DFT results

Q: What does PBEsol ΔSCF on r2SCAN+rVV10 geometries give for an N atom (bonded to H, and to Ti of the surface) of intact adsorbed NH on pristine TiN (100) facet (adsorption density 0.86 nm⁻²) (remark: its lab check passed, but had no case like this; a bond of the surface opens)?
A: The core-level N 1s binding energy (from the Fermi level, calibrated to one measured line) is 396.04 eV and the core-level N 1s binding-energy shift (relative to the substrate's own line) is -1.39 eV.

Task: estimate the r2SCAN meta-GGA result for O interstitial near the SiO₂–Si(110) interface (interface 2, 1.2 Å into the Si, coordinated by 2 Si in charge state 0 and 2 Si in charge state -2, Fermi level at the valence-band maximum of Si, relative to the O₂ molecule) (remark: one site in one model; its rebonding leaves an atom further out short of a bond; a charge may be bound only by the small cell; not checked against measurements).
Answer: formation energy (charge -1) -0.35 eV

Task: estimate the RPBE//rev-vdW-DF2 result for the reaction Al(C₂H₅)₃F* + RuF₄* → Al(C₂H₅)₂F* + Ru(C₂H₅)F₄* on the Al/Ru-terminated RuAl(110) surface (remark: a bond is so stretched that an adsorbate may be little more than its pieces; the barrier may be far too high, as the path may not begin at the reactant's lowest pose; the path's real top is probably higher; only an estimate, as no saddle converged; further bonds break past the saddle).
Answer: activation barrier from the separately adsorbed reactants 2.01 eV

Q: What does HSE06 ΔSCF on r2SCAN+rVV10 geometries give for a C atom (bonded to 3 H and Si; one of 3 alike) of intact adsorbed SiMe3(OMe) on bare, unpassivated (101) surface of the anatase polymorph of TiO₂ (adsorption density 0.86 nm⁻²) (remark: not checked against measurements)?
A: The core-level C 1s binding-energy shift (relative to C bonded to 3 H and Si in gaseous SiMe3(OMe)) is 0.26 eV.

Task: estimate the RPBE//rev-vdW-DF2 result for the reaction Si2H6* → 2 SiH3* on Ni/Si-terminated NiSi(111) precovered with 6.9 Cl per nm² (slab cell with a surface area of 1.16 nm²) (remark: the surface itself rearranges; the layer rearranges into a higher form than its reference, and a lower one may exist; only an estimate, as no saddle converged).
Answer: reverse activation barrier from the separately adsorbed products 1.78 eV and energy of the transition state relative to the gas-phase reactant 2.23 eV

Task: estimate the r2SCAN meta-GGA result for an O atom (bonded to 1 In, 1 Ga and 2 Zn; 2.40 Å from the defect) at interstitial H (charge -1; as a hydroxyl; nearest metals Zn at 2.4 Å, In at 2.6 Å, Ga at 2.6 Å, Ga at 2.6 Å and Zn at 2.7 Å) in amorphous oxide with a metal composition of In:Ga:Zn = 1:3:6 (remark: such values missed their lab check; a learned potential made the glass; metals trap two of the electrons, and in HSE06 such forms are almost never as stable as charge +1).
Answer: quadrupole coupling C_Q of ¹⁷O 2.40 MHz and field-gradient asymmetry η 0.80

Task: estimate the r2SCAN on HSE06 geometries result for a nickel dopant on a silicon site in zinc blende Si₀.₅Ge₀.₅ (an ordered alloy, charge +1, spin 1/2, about C3v symmetry, nucleus: Ge with 4 Si at 2.40 Å, 6.04 Å from the atom with the most spin, mean of 3 alike) (remark: sensitive to the k-mesh; the isotropic part lacks core polarization).
Answer: isotropic ⁷³Ge hyperfine coupling a -6.19 MHz and axial ⁷³Ge hyperfine coupling b (A∥ = a + 2b) -1.61 MHz

Q: What does TASK give for interstitial carbon near the 4H-SiC(0001)/Al₂O₃ interface (0.5 Å into the amorphous Al₂O₃ from interface 2, the C face, (0001̄), of 4H-SiC against Al₂O₃, bonded to 1 C + 3 Si at charge +2, bonded to 2 Al + 1 C + 1 Si at charge -4) (remark: one site in one model; includes a wider rearrangement of the stack; its depth differs with its charge; the same calculation in HSE06 missed its lab check)?
A: The transition level above valence band of 4H-SiC (+2/0) is 0.49 eV.